When a slab model of the (010) surface of AuSn$_4$ intermetallic (about 12 Å thick) is calculated with r2SCAN meta-GGA (remark: doubtful), the density of states within about 0.2 eV of the Fermi level is 0.459 states/eV per atom. When the (100) facet of La$_3$Ir intermetallic [Pnma] (11.0 Å film) is calculated with r2SCAN meta-GGA, the density of states within about 0.2 eV of the Fermi level is 1.230 states/eV per atom. When the (11$\bar{2}$0) facet of PdTe (palladium monotelluride) [R3m] (11.0 Å film) is calculated with DFT (PBEsol), the density of states within about 0.2 eV of the Fermi level is 0.436 states/eV per atom. When a slab model of the (11$\bar{2}$0) surface of YbZnSn intermetallic (about 9 Å thick, with In for the outermost Sn) is calculated with DFT (PBEsol) (remark: doubtful), the density of states within about 0.2 eV of the Fermi level is 1.780 states/eV per atom. We ran r2SCAN meta-GGA on the (111) facet of WIr$_3$ intermetallic [Pm$\bar{3}$m] (6.7 Å film) and found that its density of states within about 0.2 eV of the Fermi level is 0.641 states/eV per atom. We ran r2SCAN meta-GGA on the scandium hafnium germanide ScHfGe$_4$ [Amm2] and found that its density of states within about 0.2 eV of the Fermi level is 0.276 states/eV per atom. We ran r2SCAN meta-GGA on the (11-20) surface of Mg4Au3Cu [R-3m] (6.8 Å film) and found that its density of states within about 0.2 eV of the Fermi level is 0.333 states/eV per atom. When the (100) facet of Zr$_2$Sn intermetallic [P4/nmm] (8.1 Å film) is calculated with r2SCAN+rVV10, the density of states within about 0.2 eV of the Fermi level is 1.215 states/eV per atom.